At the r²SCAN+U level, orthorhombic NiSbAsO4 (space group Pbam) shows a density ρ of 5.35 g/cm³ and an E_compound − E_competing phases of -13 meV per atom.
According to r²SCAN+U, orthorhombic copper peroxide (space group Pbca) has a density ρ of 5.40 g/cm³ and an E_compound − E_competing phases of 125 meV per atom.
According to r²SCAN+rVV10, rhombohedral YInO2 (space group R-3m) has a density ρ of 5.98 g/cm³, an E_compound − E_competing phases of 315 meV per atom and an energy of cohesion of 5.71 eV atom⁻¹.
According to r²SCAN, UCu5 (space group F-43m) has a density ρ of 10.68 g/cm³, an E_compound − E_competing phases of 22 meV per atom, an energy of cohesion of 4.13 eV atom⁻¹ and a DOS(E_F) of 0.63 per eV per atom. In experiments on it, the density is 10.61 g/cm³ (face-centered cubic).
According to r²SCAN, cubic Ti3Ni12Al (space group Im-3m) has a density ρ of 8.06 g/cm³, an E_compound − E_competing phases of 4 meV per atom, an energy of cohesion of 5.05 eV atom⁻¹ and a DOS(E_F) of 0.42 per eV per atom.
At the PBE0 level, triclinic Ba23Sr6NiO30 (space group P1) shows a density ρ of 5.79 g/cm³ and an E_compound − E_competing phases of 32 meV per atom.
According to r²SCAN+rVV10, orthorhombic copper tetracyanonickelate (space group Cmcm) has a density ρ of 2.60 g/cm³, an E_compound − E_competing phases of 406 meV per atom and an energy of cohesion of 5.52 eV atom⁻¹.
According to r²SCAN+U, Tm2V2O7 (space group Fd-3m) has a density ρ of 7.55 g/cm³ and an E_compound − E_competing phases of 33 meV per atom.
According to r²SCAN, orthorhombic nickel sulphate (space group Cmcm) has a density ρ of 4.03 g/cm³, an E_compound − E_competing phases of -97 meV per atom and an energy of cohesion of 4.57 eV atom⁻¹. In experiments on it, the density is 4.01 g/cm³ (orthorhombic, 298 K).
At the r²SCAN level, trigonal Nb2Au2Hg7Pb5S4 (space group P3m1) shows a density ρ of 10.47 g/cm³, an E_compound − E_competing phases of 87 meV per atom, an energy of cohesion of 2.80 eV atom⁻¹ and a DOS(E_F) of 0.46 per eV per atom.
At the r²SCAN+U level, orthorhombic CuTi11O24 (space group C222) shows a density ρ of 3.94 g/cm³ and an E_compound − E_competing phases of 56 meV per atom.
At the r²SCAN level, ScMgHf14C8N8 (space group Pm) shows a density ρ of 12.01 g/cm³, an energy of cohesion of 7.59 eV atom⁻¹ and a DOS(E_F) of 0.153 per eV per atom.
At the r²SCAN+U level, Nd2Ti2O7 (space group Fd-3m) shows a density ρ of 5.98 g/cm³ and an E_compound − E_competing phases of 37 meV per atom. Experiment gives Nd2Ti2O7 (P21/m) a density of 5850 kg/m³.
According to r²SCAN, hexagonal Y3Co8Ge (space group P6_3/mmc) has a density ρ of 7.58 g/cm³, an E_compound − E_competing phases of 126 meV per atom, an energy of cohesion of 4.65 eV atom⁻¹ and a DOS(E_F) of 0.93 per eV per atom.
At the r²SCAN level, trigonal Ni2CuGaAl2 (space group P-3m1) shows a density ρ of 6.96 g/cm³, an E_compound − E_competing phases of 52 meV per atom, an energy of cohesion of 4.31 eV atom⁻¹ and a DOS(E_F) of 0.26 per eV per atom.
According to r²SCAN, tetragonal Be6W5O20(O2)2 (space group P-4) has a density ρ of 3.09 g/cm³ and an energy of cohesion of 5.92 eV atom⁻¹.
At the r²SCANh level, monoclinic Zn15Sn(CN2)16 (space group C2) shows a density ρ of 3.43 g/cm³ and an E_compound − E_competing phases of 24 meV per atom.
At the r²SCAN level, AgMg2InS4 (space group Pmn21) shows a density ρ of 3.51 g/cm³, an E_compound − E_competing phases of 12 meV per atom and an energy of cohesion of 3.67 eV atom⁻¹.
According to r²SCAN, AcFe9Si4 (space group P63/mmc) has a density ρ of 7.30 g/cm³, an E_compound − E_competing phases of 12 meV per atom, an energy of cohesion of 4.85 eV atom⁻¹ and a DOS(E_F) of 0.70 per eV per atom.
According to r²SCAN, tetragonal Pd3Cu21Ag2Au10 (space group P4/mmm) has a density ρ of 12.82 g/cm³, an E_compound − E_competing phases of 18 meV per atom, an energy of cohesion of 3.78 eV atom⁻¹ and a DOS(E_F) of 0.25 per eV per atom.
According to r²SCAN+rVV10, orthorhombic TlTe2 (space group Pnnm) has a density ρ of 6.74 g/cm³, an energy of cohesion of 2.53 eV atom⁻¹ and a DOS(E_F) of 0.411 per eV per atom.
According to r²SCAN, GdAg16Al7B8O32 (space group I-4) has a density ρ of 6.22 g/cm³, an E_compound − E_competing phases of 107 meV per atom and an energy of cohesion of 5.22 eV atom⁻¹.
At the r²SCAN level, rhombohedral ScNbCN (space group R3m) shows a density ρ of 6.00 g/cm³, an E_compound − E_competing phases of 137 meV per atom, an energy of cohesion of 6.98 eV atom⁻¹ and a DOS(E_F) of 0.34 per eV per atom.
According to r²SCAN, tetragonal Cs2BaZn4Ga4Sb8O32 (space group P-4) has a density ρ of 6.14 g/cm³ and an energy of cohesion of 4.37 eV atom⁻¹.